Simulation summary

formula  space group  system  theory  remark  formation energy [eV per atom]  measured
TaAs  Fm-3m, no. 225  -  SCAN  doubtful: it includes the strain energy of another functional's geometry  0.1  -
LaZrCoAu  Amm2, no. 38  -  PET-OMat-S (machine-learned potential)  -  -0.3  -
Co5Ag2Cu  P3m1, no. 156  -  PET-OMat-S (machine-learned potential)  -  0.2  -
Ta2O5  I4/mmm, no. 139  -  LAK  doubtful: it includes the strain energy of another functional's geometry  -3.1  Ta2O5 (β, orthorhombic): formation enthalpy -2047.3 kJ/mol, or -3.0313 eV/atom
HfZr2NbO8  Pmm2, no. 25  -  PBE  doubtful: it includes the strain energy of another functional's geometry  -3.1  -
Y3ScO6  R-3, no. 148  -  MACE-MPA-0 (machine-learned potential)  -  -3.7  -
Cd2SSe  Amm2, no. 38  -  LDA  doubtful: it includes the strain energy of another functional's geometry  -0.4  -
Au3In  Fm-3m, no. 225  -  LDA  doubtful: it includes the strain energy of another functional's geometry  -0.1  -
Mg2ZnS3  P-3m1, no. 164  -  PBE  -  -1.1  -
InNi3F7  Imma, no. 74  -  PBE+U  -  -2.2  -
Cd2Zn4S3Te3  Cm, no. 8  -  PBE  -  -0.5  -
GdMn2GeC  Cmcm, no. 63  -  PBE+U  -  -0.4  -
Pb2SSe  -  free-standing 2D crystal  RPBE  -  -0.5  -
W6C5  C2/m  -  PBEsol  -  0.1  -
NiFe  Pm-3m  -  PBE  doubtful: it includes the strain energy of another functional's geometry  0.1  -
CuAl5  R-3c, no. 167  -  LDA  doubtful: it includes the strain energy of another functional's geometry  0.0  -